compound & symmetry & experiment & functional & remark & enthalpy of formation [eV/atom] \\
\hline
Ti3CoNa2O8 & No. 146 & - & PBE+U & - & -2.8 \\
InAl2N3 & No. 12 & - & SevenNet-0 (machine-learned potential) & - & -0.6 \\
TiSnS2Se2 & P3m1 & - & DFT-LDA & doubtful: it includes the strain energy of another functional's geometry & -0.9 \\
rock-salt cesium chloride & No. 225 & CsCl (Pm-3m): formation enthalpy = -443.04 kJ/mol, or -2.2959 eV/atom (298 K) & PBE+D3(BJ) & - & -2.4 \\